Computed values

MgZn7Se8 [F-43m, cubic], Mn on the Zn site (Mn_Zn), ordered alloy, 4b site with 4 Se nearest neighbors at an average distance of 2.47 Å, under the growth conditions most favorable for the defect, Δμ_Mn = -1.87 eV and Δμ_Zn = -1.55 eV relative to the elemental phases by r2SCAN with HSE06 band edges (remark: the defect may not keep this charge in a larger cell; not checked against measurements) → E_form at the VBM (q = +2) 0.48 eV, E_form at the VBM (q = +1) 0.15 eV
Si0.5Ge0.5(100), with OH on each dimer's Si and H on its Ge, on alternate sides of the row, C atom (in C6H18N3Ti; bonded to 3 H and N; one of 6 alike) of the adsorbed product of the step O-H* + Ti(NMe2)4 → O-Ti(NMe2)3* + HNMe2, coverage 0.82 per nm² by PBEsol ΔSCF on r2SCAN+rVV10 geometries (remark: not checked against measurements; one random arrangement of the alloy; the product may have lower forms) → carbon 1s core-level binding-energy shift relative to C bonded to 3 H and N in gaseous Ti[N(CH3)2]4, mean of 8 atoms of this kind -0.74 eV
SiH2(NEt2)2 adsorbed on a free monolayer of h-BN, molecular adsorbate, areal density 0.74 nm⁻² by r2SCAN+rVV10 → closest nonbonded contact between adsorbate H and surface B 2.57 angstrom
InGaZnO4 with an amorphous structure, reaction Ga-O + H2O → Ga-OH + H-O of one molecule with one Ga-O bond, at one 1.91 Å bond chosen for a low-energy saddle point, where the Ga under attack has 5 O neighbours and the leaving O has 2 Ga and 1 In, its other bonds lying at 104° and 105° to this one by transition-state theory on r2SCAN+rVV10 (remark: not checked against measurements; a learned potential made the glass; other bonds change too; may be several orders of magnitude too high; the search is unsure in glasses with a metal; includes the molecule's move from another atom, where it may react more easily; a higher saddle may lie on the way; no tunnelling or back reaction) → log10(k/s⁻¹) at 25 °C, with the molecule already next to the bond -2.1
hydroxyl-terminated α-Al2O3(0001) at a bridging OH coverage of 15.3 nm⁻², Ni atom (in C3NiO3; bonded to 3 C, and to O of the surface) of the adsorbed product of the step Ni(CO)4 → Ni(CO)3* + CO, adsorption density 0.73 nm⁻² by r2SCAN ΔSCF on r2SCAN+rVV10 geometries (remark: its lab check passed, but had no case like this; its calibration, in a metal, may not carry over; the product may have lower forms; less sure for a transition metal in a compound) → Ni 2p3/2 core-level binding energy (CLBE, from the surface's pre-adsorption vacuum level, aligned to one measured peak) 859.27 eV
CaF2 [Fm-3m, cubic], O–O complex (O_F–O_F), charge 0, D2h symmetry, local vibrational mode: the 3rd highest of 3 by PBEsol at r2SCAN's lattice (remark: may lie within the host's longitudinal optical band) → mode frequency (harmonic) 437 cm^-1
vapor-phase SiF2 insertion into a bond of SiH(CH3)3 producing CH3SiH(CH3)SiF2CH3 by transition-state theory with Eckart tunneling on r2SCAN-D4//ωB97X-D3(BJ) (remark: the same calculation in ωB97M-V missed its lab check on rates; may be far slower at low pressure) → log₁₀[k∞(100 °C)/(cm³ molec⁻¹ s⁻¹)] -29.2, log₁₀[k∞(200 °C)/(cm³ molec⁻¹ s⁻¹)] -26.1, log₁₀[k∞(300 °C)/(cm³ molec⁻¹ s⁻¹)] -24.1, log₁₀[k∞(400 °C)/(cm³ molec⁻¹ s⁻¹)] -22.7
amorphous 3:2:1 indium-gallium-zinc oxide, Zn atom (bonded to 4 O at 1.97 to 2.01 Å), defect-free, melt-quenched sample 7 by LAK on r2SCAN geometries (remark: such values missed their lab check; a learned potential made the glass; the sign means little, as η is near 1) → QCC C_Q for Zn-67 16.6 MHz
glassy Ga2O3, Ga atom (bonded to 5 O; 3.89 Å from the defect) at interstitial H (charge -1; as H on metal; nearest metals Ga at 1.6 Å, Ga at 2.0 Å, Ga at 3.1 Å, Ga at 3.6 Å and Ga at 3.6 Å) by r2SCAN (remark: not checked against measurements; a learned potential made the glass; usually not the lowest form at this charge; without the cell's charged background, about 0.2 eV higher per unit of positive charge; with the core hole its sign may differ) → initial-state Ga 1s core-level binding energy shift relative to the Ga average in the defect-free film 0.15 eV, initial-state chemical shift of the Ga 1s XPS binding energy from the same atom's defect-free value 0.04 eV
Ta-doped cubic SrTiO3 (Pm-3m) with 6.25% of the Ti sites substituted (1.0×10²¹ cm⁻³), periodically doped with neutral impurities, r2SCAN cell parameters from before doping, excluding SOC by TASK on r2SCAN geometries (remark: not checked against measurements; forms that distort the whole host were lower) → cell volume times rms matrix element of the dopant potential between conduction states separated by 0.80 Å⁻¹ and lying 0.09 eV from the band edge 2 eV Å³
ruthenocene on a pristine GaSb(110) surface, molecular adsorbate, areal density 0.63 nm⁻² by HSE06-D3//r2SCAN+rVV10 (remark: the same calculation in r2SCAN+rVV10 missed its lab check) → adsorption energy, negative when adsorption is favourable -0.85 eV
AlN(0001) with F:Al(top) = 3:4, ligand transfer F* + BCl3 → Cl* + BFCl2, which hands Cl to a top Al atom (originally bonded to 3 N and 3 F), 1.33 nm² surface cell by HSE06-D3(BJ)//r2SCAN+rVV10 (remark: r2SCAN+rVV10 missed its lab check on barriers; a higher saddle may lie on the way; the polar slab has an unscreened field) → Ea from the adsorbed state 0.59 eV, transition-state energy vs. reactants at infinite separation -1.77 eV, transition-state energy relative to the adsorbed products 0.73 eV
SiH3N(C(CH3)(NCH3))(CH3)* → Me-amd* + SiH3* on the Ni(111) surface, Me-amd: N,N'-dimethylacetamidinate by harmonic transition-state theory on optB88-vdW//rev-vdW-DF2 (remark: the same calculation in rev-vdW-DF2 missed its lab check on barriers; it probably has a faster way to split; only an estimate, as no saddle converged; a reactant or product has no intact minimum) → log10(k_rev/s⁻¹) at 300 °C, per site at unit coverages -5.5
Hf [P63/mmc, hexagonal], Cu substituting for Hf at the I2 intrinsic stacking fault on (0001) by r2SCAN (remark: this method missed its lab check) → change in fault energy per 1% of sites, estimated for a dilute random solid solution -12.7 mJ/m²
TiSi2 [Fddd, orthorhombic], vanadium on the Ti site, rich limits from the elemental reference phases or the onset of spontaneous vacancy formation, neglecting secondary compound phases by PBEsol on r2SCAN geometries (remark: not checked against measurements) → dissolution energy of V from bulk V (Ti-rich) 0.30 eV, dissolution energy of V from bulk V (Si-rich) -1.71 eV
near-interface V_O–H defect in the o-HfO2(100)/a-SiO2 stack, at a depth of 0.3 Å in orthorhombic HfO2, measured from interface 1 by HSE06 (remark: one site in one model; a metastable level; the passivant doesn't stay bonded at the defect; its depth differs with its charge; this method missed its lab check) → E(+3/+2) − Ev, orthorhombic HfO2 5.02 eV, E(+2/+1) − Ev, orthorhombic HfO2 1.81 eV, E(+1/0) − Ev, orthorhombic HfO2 4.94 eV
a-InZnO (In:Zn = 5:1), Zn atom (neighbours O at 1.96, 2.03, 2.12 and 2.34 Å; H at 1.72 Å; nearest metal Zn at 2.85 Å; 1.72 Å from the defect) at an O vacancy holding two H (charge 0; as two H on metals; the missing O was bonded to 2 In and 1 Zn; nearest metals Zn at 1.9 Å, In at 2.2 Å, In at 2.4 Å, Zn at 3.2 Å and In at 3.4 Å) by HSE06 ΔSCF on r2SCAN geometries (remark: not checked against measurements; a learned potential made the glass; the structure isn't a minimum in HSE06) → Zn 2p core-level binding energy shift relative to the Zn average in the defect-free film 0.54 eV
hexafluoroacetylacetone (enol) adsorbed on hydroxylated monoclinic HfO2(-111), with 2.3 terminal OH, 2.3 bridging OH and 2.3 H2O per nm², coverage 0.76 per nm², reacted: split into C5HO2F6 (on Hf) and H (on O), 1 O-H bond opened by RPBE-D3//r2SCAN+rVV10 (remark: not checked against measurements; other products may be lower) → ΔE_ads, reactive, from the gas phase (exothermic < 0) -1.15 eV
a-InZnO (In:Zn = 1:5), O atom (neighbours Zn at 1.81 Å (which has 3 O), Zn at 1.91 Å (4 O), Zn at 1.95 Å (4 O); 3.3 Å from the defect) at an O vacancy with one H 2.0 Å away (charge 0; as H on metal; the missing O was bonded to 4 Zn; the metals nearest to the vacant site are Zn at 1.9 Å, Zn at 1.9 Å, Zn at 2.3 Å, Zn at 2.4 Å and Zn at 3.4 Å) by LAK on r2SCAN geometries (remark: not checked against measurements; a learned potential made the glass; it may ionize in a larger cell; this form is never the stable one in HSE06) → Fermi contact coupling A_iso of ¹⁷O -21.3 MHz, smallest-magnitude principal value of the ¹⁷O hyperfine tensor -15.9 MHz, ¹⁷O hyperfine principal value (intermediate in magnitude) -16.0 MHz, principal value of A(¹⁷O) with the largest magnitude -32.0 MHz
a single Ti adatom on Rh(111) under 3% of biaxial tension by r2SCAN+rVV10 (remark: not checked against measurements; the slab's magnetism may be an artefact) → Ed (hopping, easiest direction) 0.314 eV
surface-hydroxylated bixbyite-structured In2O3(111) bearing 3.4 bridge-bonded OH per nm², surface In atom (bonded to 5 O, and to N of the adsorbate; 1.6 Å below the adsorbate-free surface's top heavy atom) beside reacted Hf(NMe2)4 (turned into C8H25HfN4 (with H from the slab, on In and O)), adsorption density 0.56 nm⁻² by HSE06 ΔSCF on r2SCAN+rVV10 geometries (remark: its lab check passed, but had no case like this; its calibration, in a metal, may not carry over; other products may be lower) → In 3d5/2 core-level binding energy (CLBE, from the surface's pre-adsorption vacuum level, aligned to one measured peak) 448.49 eV
a-HfO2/a-InGaZn4O7 stack, In atom (bonded to 4 O at 2.02 to 2.11 Å; 2.4 Å from the defect's centre; 3.8 Å into the amorphous InGaZn4O7 from the interface) at an O vacancy (charge +2; 5.5 Å into the amorphous InGaZn4O7 from the interface) in a stack by HSE06 (remark: one small model of the interface; includes a wider rearrangement of the stack) → indium partial atomic charge (IAO scheme, ground state) 1.06 e
an extra Pt atom in amorphous InGaZnO4, mean over cells' lowest sites by HSE06 on r2SCAN geometries (remark: not checked against measurements; a learned potential made the glass) → ε(+4/+2) − Ev 0.92 eV
B-for-Si substitution at the coincidence interface of O-terminated α-quartz SiO2(0001) on tetragonal MoSi2(110), one impurity atom per 1.59 nm², near-coincidence match of 9:7 surface cells, in-plane rotation 19°, misfit accommodated by straining SiO2 4.4% and 4% by PBEsol (remark: the same calculation in r2SCAN missed its lab check; an idealized interface, with no sites tried inside the SiO2; the partner has distorted; the fracture surfaces are metastable; a lower, rearranged form isn't counted; the conductor would break within itself first; the bare oxygen-rich face may have a lower form) → effect of solute on work of separation, per solute atom, Rice-Wang (positive = cohesion-enhancing, negative = embrittling), MoSi2-side fracture surface carrying the solute 0.22 eV